| formula | system | theory | remark | clamped static relative permittivity perpendicular to the c axis | static dielectric tensor component ε33 at fixed strain |
|---|---|---|---|---|---|
| Sc-substituted wurtzite GaN (16.7% of all cation sites) with substitution limited to every second c-plane cation layer | Ga40Sc8N48 supercell, zero stress | r2SCAN+rVV10 | not checked against measurements | 10.22 | 11.42 |
| wz-ZnO with a cation-site Ca concentration of 8.33% | (0001) film, biaxial strain ε = -1%, one quasi-random cation arrangement in a Zn44Ca4O48 cell | PBEsol | not checked against measurements | 9.41 | 10.40 |
| wurtzite AlN co-doped with Mg (8.33% of cation sites) and Hf (8.33% of cation sites) | (0001) film, biaxial strain ε = +2%, one quasi-random cation arrangement in an Al40Mg4Hf4N48 cell | r2SCAN+rVV10 | not checked against measurements | 8.65 | 11.53 |
| wurtzite Ga0.75Sc0.25N with Y on 16.7% of the cation sites | stress-free, one quasi-random Ga28Sc12Y8N48 cell | r2SCAN+rVV10 | not checked against measurements | 11.47 | 15.50 |
| wurtzite GaN with Mg on 8.33% of the cation sites and Hf on 8.33% of the cation sites | (0001) film at 0% biaxial strain, one quasi-random Ga40Mg4Hf4N48 cell | r2SCAN | not checked against measurements | 9.93 | 11.95 |
| wurtzite Al0.75Sc0.25N with La on 8.33% of the cation sites | (0001) film at +2% biaxial strain, one quasi-random Al32Sc12La4N48 cell | r2SCAN | not checked against measurements | 11.16 | 16.04 |
| wz-Al0.67Sc0.33N with a cation-site B concentration of 4.17% | zero stress, one Al30Sc16B2N48 special quasirandom structure (SQS) | r2SCAN+rVV10 | - | 9.77 | 14.71 |
| wurtzite AlN co-doped with B (12.5% of cation sites) and Y (12.5% of cation sites) | zero stress, one Al36B6Y6N48 special quasirandom structure (SQS) | HSE06 | - | 9.66 | 11.12 |
| wurtzite GaN co-doped with Mg (4.17% of cation sites) and Nb (2.08% of cation sites) | zero stress, one Ga45Mg2NbN48 special quasirandom structure (SQS) | r2SCAN | not checked against measurements | 9.89 | 11.13 |
| wz-AlN with a cation-site Er concentration of 33.3% | zero stress, one Al32Er16N48 special quasirandom structure (SQS) | r2SCAN | - | 9.83 | 12.87 |
| wurtzite AlN with Lu on 16.7% of the cation sites | (0001) film at +1% biaxial strain, one quasi-random Al40Lu8N48 cell | r2SCAN | not checked against measurements | 8.77 | 11.10 |
| wurtzite GaN with Mg on 4.17% of the cation sites and Ti on 4.17% of the cation sites | stress-free, one quasi-random Ga44Mg2Ti2N48 cell | r2SCAN | not checked against measurements | 9.90 | 11.11 |
| wz-Ga0.75Sc0.25N with a cation-site B concentration of 2.08% | zero stress, one Ga35Sc12BN48 special quasirandom structure (SQS) | LDA | not checked against measurements | 10.75 | 13.04 |
| wurtzite GaN co-doped with Ca (8.33% of cation sites) and Zr (8.33% of cation sites) | (0001) film, biaxial strain ε = +2%, one quasi-random cation arrangement in a Ga40Ca4Zr4N48 cell | r2SCAN+rVV10 | not checked against measurements | 11.21 | 13.19 |
| wurtzite ZnO with Li on 16.7% of the cation sites and B on 16.7% of the cation sites | stress-free, one quasi-random Zn32Li8B8O48 cell | r2SCAN | not checked against measurements | 9.22 | 9.87 |
| wz-AlN with a cation-site Dy concentration of 4.17% | zero stress, one Al46Dy2N48 special quasirandom structure (SQS) | PBEsol | - | 8.62 | 10.27 |